{"compound": "PbCl3F4", "space_group": "P-1", "method": "r2SCAN+rVV10", "distance between the nearest lead and fluorine atoms [Å]": 1.98, "Cl–Cl nearest-neighbor distance [Å]": 2.00}
{"compound": "Ra2CuWO6", "space_group": "I4/mmm", "method": "r²SCAN", "energy above the ground-state hull [meV atom⁻¹]": 29, "cohesive energy of the solid [eV per atom]": 5.60, "crystallographic density D_x [g/cm³]": 9.29, "formation energy with SOC [eV per atom]": -2.407}
{"compound": "Sc3RhGa3", "space_group": "C2/m", "method": "r²SCAN", "lightness (L*)": 76, "redness (a*)": 0.00, "color parameter b*": 4, "metric chroma C*_ab": 4}
{"compound": "Tl2Cr3Se6", "space_group": "C2/m", "method": "r²SCAN", "V/N [Å3/atom]": 24.4}